{"compound": "AgNCO", "space_group": "P21/m", "system": "two-dimensional structure, 2 layers", "method": "rVV10", "cleaving energy [J/m2]": 0.65}